{"compound": "ZrCuSiAs-type LaZnAsO", "space_group": "P4/nmm", "system": "at 300 K", "method": "r2SCAN", "phonon frequency below which 50% of the heat is carried [1/cm]": 61, "phonon frequency below which 90% of the heat is carried [1/cm]": 327}
{"compound": "As2CaO6", "space_group": "P-31m", "system": "absolute temperature 300 K", "method": "r2SCAN", "phonon frequency below which 50% of the heat is carried [1/cm]": 110, "phonon frequency below which 90% of the heat is carried [1/cm]": 291}
{"compound": "zinc-blende InSb", "space_group": "F-43m", "system": "absolute temperature 300 K", "method": "r2SCAN+rVV10", "phonon frequency below which 50% of the heat is carried [1/cm]": 32, "phonon frequency below which 90% of the heat is carried [1/cm]": 63}
{"compound": "tetragonal Si3V5", "system": "absolute temperature 600 K", "method": "r2SCAN", "phonon frequency below which 50% of the heat is carried [1/cm]": 123, "phonon frequency below which 90% of the heat is carried [1/cm]": 275}
{"compound": "Ge2MgNa4Se6", "space_group": "C2", "system": "absolute temperature 300 K", "method": "r2SCAN", "phonon frequency below which 50% of the heat is carried [1/cm]": 39, "phonon frequency below which 90% of the heat is carried [1/cm]": 83}
{"compound": "AuI4O12Rb", "space_group": "C2", "system": "absolute temperature 300 K", "method": "r2SCAN", "phonon frequency below which 50% of the heat is carried [1/cm]": 30, "phonon frequency below which 90% of the heat is carried [1/cm]": 158}
{"compound": "magnesium zirconium sulfide Mg6ZrS8", "space_group": "Fm-3m", "system": "absolute temperature 600 K", "method": "r2SCAN", "phonon frequency below which 50% of the heat is carried [1/cm]": 66, "phonon frequency below which 90% of the heat is carried [1/cm]": 238}
{"compound": "B1 CaPo", "system": "absolute temperature 600 K", "method": "r2SCAN+rVV10", "phonon frequency below which 50% of the heat is carried [1/cm]": 43, "phonon frequency below which 90% of the heat is carried [1/cm]": 67}